The reaction PhPO3H2 → C6H6O3P* + H* (by O-H scission, opening one of the surface's Si-O bonds; PhPO3H2 = phenylphosphonic acid) on SiOCH model surface of methylated a-SiO$_{2}$ (2.8 Si-CH$_{3}$/nm², 1.4 OH/nm²) (1.45 nm² supercell, gas pressure 10 Pa) was studied in transition-state theory on ωB97M-V//r²SCAN+rVV10 (remark: r2SCAN+rVV10 missed its lab check on sticking probabilities; a lower path may exist; one patch of a glass that a learned potential made; the slab may have a lower form; with estimated vibrations), where its log10 k$_{fwd}$ (k$_{fwd}$ in s⁻¹, adsorbed reactant) at 250 °C equals -3.8. The reaction Mo(CO)6 → MoC6O6(NH2)* (in which the surface's Si-N bond parts, with what it took from the surface in brackets) at a full inhibitor layer of acetylacetone (enol) (bound by Hacac + NH2* → C5H7O2* + NH3; 3.4 per nm²) on amorphous Si3N4 with 4.3 NH2 and 4.3 NH per nm² (1.16 nm² cell, gas at 10 Pa) was studied in transition-state theory on rev-vdW-DF2//r²SCAN+rVV10 (remark: not checked against measurements; from a constrained structure, not a true saddle; its edge-sharing tetrahedra may be unusually reactive; one patch of a glass that a learned potential made; the slab has a lower form; with estimated vibrations), where its log10 k$_{fwd}$ (k$_{fwd}$ in s⁻¹, adsorbed reactant) at 250 °C equals -30.5. Within transition-state theory on optB88-vdW//r²SCAN+rVV10, the reaction [C2H5O]* + Mo(PhEt)2 → [C2H5O]Mo(PhEt)* + PhEt (Mo(PhEt)2 = bis(ethylbenzene)molybdenum) at a full inhibitor layer of ethanol (bound by EtOH → C2H5O* + ½ H2; 6.7 per nm²) on bare TiN(100) (1.78 nm² cell, gas at 10 Pa) (remark: not checked against measurements; from a constrained structure, not a true saddle; its electronic state is in doubt; with estimated vibrations) is found to have a log10 k$_{fwd}$ (k$_{fwd}$ in s⁻¹, adsorbed reactant) at 250 °C of -20.4. Within transition-state theory on optB88-vdW//r²SCAN+rVV10, the reaction O-[C3H9Si]* + Hf(NMe2)4 → O-Hf(NMe2)3* + [C3H9Si]NMe2 (Hf(NMe2)4 = tetrakis(dimethylamido)hafnium) at a full inhibitor layer of (diethylamino)trimethylsilane (bound by SiMe3(NEt2) + H* → SiC3H9* + C4H11N; 2.5 per nm²), less one molecule per cell, on amorphous HfO$_{2}$ surface with an OH density of 6.7 nm⁻² (1.19 nm² supercell, gas pressure 10 Pa) (remark: not checked against measurements; an unconfirmed saddle; one patch of a glass that a learned potential made; other bonds change too; with estimated vibrations) is found to have a log10 k$_{fwd}$ (k$_{fwd}$ in s⁻¹, adsorbed reactant) at 250 °C of -7.5. The reaction [S]* + Ta(NtBu)(NMe2)3 → NMe2* + [S]Ta(NtBu)(NMe2)2 (Ta(NtBu)(NMe2)3 = (tert-butylimido)tris(dimethylamido)tantalum) at a full inhibitor layer of butanethiol (bound by BuSH → C4H9* + S* + ½ H2; 2.7 per nm²), less one molecule per cell, on clean W(110) surface (1.48 nm² supercell, gas pressure 10 Pa) was studied in transition-state theory on rev-vdW-DF2//r²SCAN+rVV10 (remark: not checked against measurements; with estimated vibrations), where its log10 k$_{fwd}$ (k$_{fwd}$ in s⁻¹, adsorbed reactant) at 250 °C equals 8.4. Within transition-state theory on HSE06-D3(BJ)//r²SCAN+rVV10, the reaction Si-H* + BCl3 → Si-BCl2* + HCl on H-passivated Si(110) with a single H bonded to every outermost Si atom (1.25 nm² supercell, gas pressure 10 Pa) (remark: r2SCAN+rVV10 missed its lab check on sticking probabilities; with estimated vibrations) is found to have a log10 k$_{fwd}$ (k$_{fwd}$ in s⁻¹, adsorbed reactant) at 250 °C of -6.4. Within transition-state theory on ωB97M-V//r²SCAN+rVV10, the reaction O-[C3H9Si]* + MoO2Cl2 → O-MoO2Cl* + [C3H9Si]Cl at a full inhibitor layer of hexamethyldisilazane (bound by SiMe3(NHSiMe3) + H* → SiC3H9* + SiC3H11N; 2.7 per nm²), less one molecule per cell, on amorphous Al$_{2}$O$_{3}$ surface with an OH density of 7.2 nm⁻² (1.11 nm² supercell, gas pressure 10 Pa) (remark: not checked against measurements; one patch of a glass that a learned potential made; the slab has a lower form; with estimated vibrations) is found to have a log10 k$_{fwd}$ (k$_{fwd}$ in s⁻¹, adsorbed reactant) at 400 °C of 0.6. Within transition-state theory on optB88-vdW//r²SCAN+rVV10, the reaction Si(nPr)(OMe)3 → Si(nPr)(OMe)2* + OMe* (Si(nPr)(OMe)3 = trimethoxy(propyl)silane) on clean Cu(111) surface (1.48 nm² supercell, gas pressure 10 Pa) (remark: r2SCAN+rVV10 missed its lab check on sticking probabilities) is found to have a log10 k$_{fwd}$ (k$_{fwd}$ in s⁻¹, adsorbed reactant) at 250 °C of 0.2. The reaction Si(OH)(OtBu)3 → Si(OH)(OtBu)2* + OtBu* (Si(OH)(OtBu)3 = tris(tert-butoxy)(hydroxy)silane) on clean Ru(0001) surface (1.01 nm² supercell, gas pressure 10 Pa) was studied in transition-state theory on optB88-vdW//r²SCAN+rVV10 (remark: r2SCAN+rVV10 missed its lab check on sticking probabilities; crowded by its periodic images), where its log10 k$_{fwd}$ (k$_{fwd}$ in s⁻¹, adsorbed reactant) at 250 °C equals 4.7. The reaction O-H* + HfCpCl3 → O-Hf(C5H5)Cl2* + HCl (HfCpCl3 = trichloro(cyclopentadienyl)hafnium) on hydroxylated m-ZrO$_{2}$($\bar{1}$11), bridging OH coverage 4.5 nm⁻² (1.33 nm² supercell, gas pressure 10 Pa) was studied in transition-state theory on rev-vdW-DF2//r²SCAN+rVV10 (remark: this method missed its lab check on sticking probabilities; a higher saddle may lie on the way; an unconfirmed saddle; an upper limit; includes a rearrangement of the surface; with estimated vibrations), where its log10 k$_{fwd}$ (k$_{fwd}$ in s⁻¹, adsorbed reactant) at 250 °C equals -1.1. The reaction O-H* + HfCl4 → O-HfCl3* + HCl at a full inhibitor layer of butanethiol (bound by BuSH + OH* → C4H9S* + H2O; 5.2 per nm²) on amorphous InGaZnO$_{4}$ surface with an OH density of 6.9 nm⁻² (1.16 nm² supercell, gas pressure 10 Pa) was studied in transition-state theory on HSE06-D3(BJ)//r²SCAN+rVV10 (remark: not checked against measurements; a higher saddle may lie on the way; from a constrained structure, not a true saddle; one patch of a glass that a learned potential made; the slab has a lower form; the true top may be higher; with estimated vibrations), where its log10 k$_{fwd}$ (k$_{fwd}$ in s⁻¹, adsorbed reactant) at 250 °C equals 2.8. Within transition-state theory on ωB97M-V//r²SCAN+rVV10, the reaction O-H* + HfCp2Cl2 → O-Hf(C5H5)Cl2* + CpH (with further changes of bonds; HfCp2Cl2 = dichlorobis(cyclopentadienyl)hafnium) on amorphous TiO$_{2}$ surface with an OH density of 4.1 nm⁻² (1.46 nm² supercell, gas pressure 10 Pa) (remark: r2SCAN+rVV10 missed its lab check on sticking probabilities; one patch of a glass that a learned potential made; with estimated vibrations) is found to have a log10 k$_{fwd}$ (k$_{fwd}$ in s⁻¹, adsorbed reactant) at 250 °C of 3.5.